## orthorhombic Ta₃ZrC₄ [Pmmm]
HSE06 results
formation energy from the elements: -0.83 eV atom⁻¹

## hexagonal CaLa₃ [P-6m2], same cell size and shape as CaY₃
PBEsol results
(ρλ)_c: 32.39 10⁻¹⁶ Ω m²

## trigonal Sc₃SbBi₂ [P-3m1]
HSE03+SOC results
mean density of states in a window of roughly ±0.2 eV centred on EF: 0.159 states/eV per atom

## cubic Sr₃InO [Pm-3m], +2% (001) biaxial strain
revTPSS results
mean density of states in a window of roughly ±0.2 eV centred on EF: 0.865 states/eV per atom
strain energy per atom: 1.337 meV/atom
average of the two in-plane principal stresses (tension taken as positive): 0.604 GPa

## Ge2STe [Cm]
HSE06 results
calculated bandgap: 0.94 eV

## NaCl-type baria, at a pressure of 4 GPa
r²SCAN results
ε∞ (isotropic average): 3.921
directionally averaged long-wavelength refractive index: 1.980
refractive index difference ne − no: 0.000
measured: BaO (Fm-3m) at ambient pressure: electronic permittivity = 4 (298 K), refractive index = 1.98 (at 589 nm, made by fusion)

## rhombohedral Be₂Hg₂Zn₃Te₇ [R3m]
HSE06 results
softest optical mode frequency at q = 0 (negative if unstable): 18.79 cm⁻¹

## monoclinic Ga₃AlPSb₃ [Cm]
r²SCAN results
harmonic average of the effective mass of holes over crystal directions: 0.120 m₀